r2SCAN ΔSCF on r2SCAN+rVV10 geometries predicts that a surface Co atom (bonded to 9 Co, and to N of the adsorbate; 0.1 Å above the adsorbate-free surface's top heavy atom) beside the adsorbed product of the step NH3 → NH2* + H* (NH3 dissociates at a bond to H) on clean Co(0001) surface (1.19 nm⁻² coverage) (remark: the product may have lower forms; about the mean of a spin-split line) has a Co 2p3/2 BE shift from the substrate signal of 0.03 eV, an initial-state Co 2p3/2 chemical shift referenced to the substrate signal of -0.02 eV and a ΔBE_final(Co 2p3/2) vs. substrate peak of 0.05 eV. r2SCAN predicts that an O atom (bonded to 1 In and 2 Ga; 3.92 Å from the defect) at an O vacancy holding one H (charge -1; as H on metal; the missing O was bonded to 2 In and 1 Ga; nearest metals In at 1.9 Å, In at 1.9 Å, Ga at 1.9 Å, In at 3.3 Å and Ga at 3.5 Å) in amorphous In-Ga-O with In:Ga = 1:2 (remark: not checked against measurements; a learned potential made the glass; metals trap two of the electrons, and in HSE06 such forms are almost never as stable as charge +1; without the cell's charged background, about 0.2 eV higher per unit of positive charge; with the core hole its sign may differ) has an initial-state O 1s core-level shift (CLS) from the mean O binding energy in the defect-free film of -0.49 eV and an initial-state O 1s core-level shift (CLS) from the same atom's binding energy in the pristine structure of -0.29 eV. rev-vdW-DF2 predicts that adsorbed Pt(CH2CCH2) on Pt(111) has a q_ads (Bader) of 0.09 e, a ΔΦ upon adsorption (1 adsorbate per 1.29 nm²) of -0.74 eV and a highest-frequency harmonic mode of the adsorbate of 3075 cm-1. rev-vdW-DF2 with HSE06 band edges predicts that hafnium on the silicon site in silicon carbodiimide nitride [#41] (μi = μi(pure element) for every species) (remark: not converged with the cell's size; not checked against measurements) has a formation energy with the Fermi level at midgap of -0.04 eV and a preferred defect charge q with the electron chemical potential at mid-gap of 0.00 e. LAK with a full core hole on r2SCAN geometries gives an O atom (neighbours Ga at 2.02 Å (which has 5 O), Ga at 2.02 Å (5 O), In at 2.11 Å (5 O), In at 2.36 Å (6 O); 3.03 Å from the defect) at an O vacancy (charge 0; the missing O was bonded to 2 In and 2 Ga; nearest metals In at 1.8 Å, Ga at 1.8 Å, In at 2.1 Å, Ga at 2.3 Å and Ga at 3.7 Å) in amorphous In-Ga-O with In:Ga = 2:1 (broadening = 1 eV, energy calibrated to expt. ZnO peak) (remark: such values missed their lab check; a learned potential made the glass) a photon energy at which the O K-edge absorption cross section first reaches 0.25 Mb of 531.67 eV, a center of gravity of the O K-edge absorption from 528 to 548 eV of 538.59 eV, an O K-edge XANES peak energy (peak 1 of 3) of 533.4 eV, an E_peak (O K-edge XAS, 2nd of 3 peaks) of 537.8 eV and a position of the 3rd of 3 oxygen K-edge X-ray absorption peaks of 540.2 eV. RPBE//r2SCAN+rVV10 predicts that the reaction YCl* + F* + SiCl4(g) → YCl2* + SiFCl3(g) at the added Y atom (originally bonded to 6 F) on YF3(010) with one added YF3 unit (1.66 nm² cell) (remark: not checked against measurements) has a ΔE of ligand uptake of 0.06 eV. PBEsol on r2SCAN geometries gives a substitutional bismuth dopant in molybdenum [#229] (remark: not checked against measurements) a solution energy of Bi relative to bulk Bi of 2.12 eV. HSE06 gives Ca on Al's site next to N on O's site in α-Al2O3 [R-3c] (charge +1, spin 1/2, about C1 symmetry, nucleus: O with 4 Al at 1.82 to 2.02 Å, 2.71 Å from the atom with the most spin) (remark: this charge is never the stable one) a ¹⁷O A-tensor eigenvalue of smallest magnitude of -0.87 MHz, a principal component of A(¹⁷O) with the second-largest magnitude of -1.06 MHz, a ¹⁷O HFC principal value Aii (greatest in magnitude) of -12.6 MHz and a core contribution to the ¹⁷O Fermi contact term of 2.95 MHz.